| formula | case | theory | remark | result |
|---|---|---|---|---|
| isolated F⁰–Fe⁰ atom pair | lowest state found, referenced to the free atoms | scalar-relativistic r2SCAN | not checked against measurements | energy relative to the separated atoms at R = 1.5 Å -3.800 eV |
| OSG (SiCOH) with two methyl groups per three Si atoms (modeled as Si27C18O45H54) | reaction Si-O + HCl → Si-Cl + H-O of one molecule with one Si-O bond, site selected as typical, Si–O distance 1.62 Å, first shell of 4 O for the attacked Si and 2 Si for the leaving O, Si–O–Si = 145° | r2SCAN+rVV10 | this method missed its lab check on reaction energies; the glass is a bond-switching model | free energy change of the reaction at 25 °C with every gaseous species at 1 bar 1.08 eV; free energy change of the reaction at 400 °C with every gaseous species at 1 bar 1.64 eV; free energy change of the reaction at 900 °C with every gaseous species at 1 bar 2.35 eV |